We ran TM on AgTeI (C2/m, No. 12) (remark: doubtful) and found that its mean electron effective mass is 0.23 electron masses.

We ran DD-r2SCANH on a neutral Ge vacancy (site 1 of 2) in Al2Ge2O7 (P21/m) (44-atom cell) and found that its calculated gap between filled and empty levels is 5.056 eV, its net spin moment of the cell is 0.000 μB and its largest spin moment on one atom is 0.817 μB.

When the (001) surface of Li2O (Pnma, No. 62) (d_slab = 8.7 Å) is calculated with GGA-PBEsol, the electron affinity is 1.1 eV.

We ran GW (G₀W₀@r2SCAN) on selenium at the sulfur position in CdI2-type SiS2 (5.56% Se doping) and found that its calculated widest gap near the Fermi level is 2.399 eV and its calculated gap between filled and empty levels is 2.399 eV.

When a neutral chromium vacancy in Ta2CrB6 (P6/mmm, No. 191) (relative to the pure elements, supercell of 36 atoms) is calculated with LDA (remark: doubtful: it includes the strain energy of another functional's geometry), the formation energy is 0.3 eV.

When the (110) surface of HfV2O6 (C2/m, No. 12) (d_slab = 6.5 Å) is calculated with HISS (remark: doubtful: it includes the strain energy of another functional's geometry), the surface energy is 0.7 J/m².

We ran GGA-PBEsol on a neutral Pd vacancy (site 3 of 4) in TiMoPd6 (Pmm2) (32-atom cell) and found that its density of states within about 0.4 eV of the Fermi level is 0.691 states/eV per atom.

When the (101) surface of U2Cu4As5 (I4/mmm, No. 139) (d_slab = 3.9 Å) is calculated with GGA-PBEsol, the density of states within about 0.2 eV of the Fermi level is 1.461 states/eV per atom, the spin polarisation near the Fermi level is 72.05 % and the largest spin moment on one atom is 1.173 μB.